DFT results

According to BLYP, Pd3Nb2Se8 [Pbam] (remark: doubtful: it includes the strain energy of another functional's geometry) has an E_form of -0.57 eV per atom.
At the r2SCAN level, HfTiN2 [P4/mmm] (remark: doubtful: it includes the strain energy of another functional's geometry) shows an E_form of -1.95 eV per atom.